1. CN adsorbed on Ir(211) already carrying 3.7 CHC adsorbates per square nanometre, slab cell with a surface area of 1.09 nm²: rev-vdW-DF2 (remark: this method missed its lab check on clean surfaces; the search may have missed a lower arrangement of the layer) formation energy referenced to gas-phase CH4, NH3 and H2 2.07 eV, weakening of adsorption relative to the clean surface (positive if weaker) 0.50 eV
2. V_Si near the interface of SiO2 on the polar faces of 4H-SiC, model 4, 1.3 Å into the 4H-SiC from interface 2, the C face, (000-1), of 4H-SiC against SiO2, at a site bonded to 4 C, Fermi level at the VBM of 4H-SiC, against Si: HSE (remark: one site in one model; the defect moves or rebonds away from this site; includes a wider rearrangement of the stack; not checked against measurements) ΔEf, charge state +2 0.25 eV
3. HCOO on Me-amd-precovered Ru(10-15) (2.4 Me-amd/nm²), 1.69 nm² cell, Me-amd: N,N'-dimethylacetamidinate: optB88-vdW//rev-vdW-DF2 (remark: the same calculation in rev-vdW-DF2 missed its lab check on clean surfaces) formation energy referenced to gas-phase H2O, CH4 and H2 0.37 eV